Q: What does r²SCAN+rVV10 give for the reaction SiH2Cl* → SiH2* + Cl* (decomposition of an adsorbed fragment; the group's Cl moves to a surface Si atom that is three or more bonds from its site, and its Si atom bonds to a surface Si atom that is two bonds from its site) at the two atoms of one dimer (Si-SiH2Cl and Si-Cl) on Si(001)-2×1 surface with a single subsurface Ge atom beneath the reactive site, otherwise clean (2.36 nm² cell)?
A: The Cl-Si distance at the transition state (a bond that the reaction forms) is 2.31 Å, the Si-Si distance at the transition state (a bond that the reaction forms) is 3.09 Å, the Si-Cl distance at the transition state (a bond that the reaction breaks) is 2.48 Å and the lower bound on the transition state's imaginary frequency is 171 cm-1.

Q: What does r²SCAN+rVV10 give for the ligand transfer F* + HCl → Cl* + HF, which hands Cl to a top Si atom (originally bonded to 3 O and 1 F) on amorphous SiO2 with 4.1×10¹⁴ F atoms/cm² (1.45 nm² cell) (remark: one patch of a glass that a learned potential made)?
A: The Cl-Si distance at the transition state (a bond that the reaction forms) is 2.36 Å, the H-F distance at the transition state (a bond that the reaction forms) is 1.19 Å, the H-Cl distance at the transition state (a bond that the reaction breaks) is 1.51 Å, the F-Si distance at the transition state (a bond that the reaction breaks) is 1.82 Å and the lower bound on the transition state's imaginary frequency is 528 cm-1.